Simulation summary

formula & symmetry & theory & remark & highest zone-center phonon frequency [cm⁻¹] \\
\hline
Hg₂SSe & P4̄m2, #115 & LDA & without LO-TO splitting & 238 \\
BaAl₂ & P4/nmm, #129 & r2SCAN & without LO-TO splitting & 292 \\
PtAg₃ & Pm3̄m, #221 & EAM (force field) & without LO-TO splitting & 193 \\
Sb₂AlAs₃ & I4̄m2, #119 & PET-OMAD-S (machine-learned potential) & without LO-TO splitting & 330 \\
LiTaO3 & Cmcm & PBEsol & without LO-TO splitting & 878 \\
CuGaSTe & R3m, #160 & PBEsol+D3(BJ) & without LO-TO splitting & 395 \\
In₄Al₂P₅Sb & Cm, #8 & PET-MAD-S 1.6 (machine-learned potential) & without LO-TO splitting & 381 \\
YAlN₂ & P3m1, #156 & PBEsol & without LO-TO splitting & 705 \\